DFT results

According to r2SCAN, the (110) surface of La4As2O3S6 (Iba2) (ending in S over As and S) has an energy of the lowest unoccupied surface state below the CBM of 0.50 eV and a direction-averaged surface stress (tensile positive) of 0.3 N/m.

At the r2SCAN level, monoclinic O₇PdS₂ (P2₁/c, #14) shows a total magnetic moment per atom of 0.00 Bohr magnetons per atom.

According to HSE06, Fᵢ–C_N in hexagonal GaN (remark: C_N–F_i can rearrange into a lower defect; F_i can rearrange into a lower defect) has a complex binding energy (positive if bound) for C_N (q = 0) + Fᵢ (q = 0) -> (C_N-Fᵢ) (q = 0) of 2.14 eV and a complex binding energy (positive if bound) for C_N (q = -1) + Fᵢ (q = -1) -> (C_N-Fᵢ) (q = -2) of -0.33 eV.

At the r2SCAN+U+rVV10 level, the (112) surface of Rb3Mn2Cl7 (I4/mmm) (ending in Rb over Cl and 2 Cl) shows a surface energy γ of 0.38 J m⁻².

At the r2SCAN level, a dilute Ga solute in Ru5Si3 (Pbam) (remark: it replaces Si) shows a solution enthalpy at the solid solubility limit of 0.62 eV and a ΔV on adding the solute of 2.2 Å³ per solute atom.

At the r2SCAN+rVV10 with HSE06 band edges level, the point defect Te_Se in orthorhombic ordered CdTe₀.₇₅Se₀.₂₅ (Pmm2, #25) (in the growth that favours it most) shows a formation energy ΔEf with the Fermi level at the center of the bandgap of -0.06 eV.

According to r2SCAN+rVV10, the (10-11) surface of Sc2SbTe (P63/mmc) (ending in half a plane of Sb over Te) has a direction-averaged surface stress (tensile positive) of 0.5 N/m.

At the r2SCAN level, the (110) surface of Hf3Zn3N (Fd-3m) (ending in Zn over Zn (out of ZnN), 2 Hf and Hf2Zn3N and, on the other side, ending in Zn over N (out of ZnN), 2 Hf and Hf2Zn3N) shows an averaged surface energy E_surf of 2.10 J m⁻² and a tensile surface stress averaged over both faces and all in-plane directions of 0.6 N/m.

At the r2SCAN with HSE06 band edges level, the point defect Vac_Ba in monoclinic Ba₃F₃N (P2₁/m, #11) (site 2e at 0.22 0.25 0.92, in equilibrium with the phases into which the crystal would decompose) (remark: further charges may be stable) shows a formation energy ΔEf with the Fermi level at the center of the bandgap of 2.51 eV.

At the r2SCAN with HSE06 band edges level, the point defect Sᵢ in cubic ordered ZnSe₀.₇₅S₀.₂₅ (P-43m, #215) shows a full width at half maximum of the emission band at 300 K for electron capture at charge +1 of 0.33 eV.

According to r2SCAN with HSE06 band edges, the point defect F_O in orthorhombic Cl₂O₂U (Pnma, #62) (site 4c at 0.3 0.25 0.94) (remark: further charges may be stable) has a zero-phonon line for electron capture in charge state +1 of 2.10 eV, a lattice reorganization energy λ (e⁻ capture, initial q = +1) of 0.60 eV, an average phonon energy ⟨ħω⟩ for electron trapping at a defect of charge +1 of 61 meV, a lower bound on the HR factor for electron capture at charge +1 of 9.8, a classical nonradiative multiphonon (NMP) barrier for electron capture in charge state +1 of 0.94 eV and an emission peak energy for radiative electron capture in charge state +1 of 1.50 eV.

According to r2SCAN+rVV10 with HSE06 band edges, the point defect Vac_Si in orthorhombic P₂Si (Pbam, #55) (site 4h at 0.19 0.77 0.5) has an unpaired electron number in the q = +1 state of 1, an unpaired electron number in the q = 0 state of 0.00, an unpaired electron number in the q = -1 state of 1 and an unpaired electron number in the q = -2 state of 0.00.